Calculated properties

Formula	Symmetry	Theory	Result	expt.
B2O11Sn4	P2	DFT-r2SCAN	density 5.73 g/cm³; energy above competing phases 68 meV/atom; cohesive energy 5.33 eV/atom	-
Bi3La4Te	I4/mmm	r2SCAN+rVV10	density 7.62 g/cm³; energy above competing phases -1 meV/atom; cohesive energy 4.85 eV/atom; states at Fermi level 0.30 per eV per atom	-
β-InSe	-	DFT-r2SCAN	density 5.21 g/cm³; energy above competing phases -61 meV/atom; cohesive energy 3.14 eV/atom	density = 5.55 g/cm³ (hexagonal)
Al20Li2Mg	Cmmm	DFT-r2SCAN	density 2.58 g/cm³; energy above competing phases 11 meV/atom; cohesive energy 3.36 eV/atom; states at Fermi level 0.35 per eV per atom	-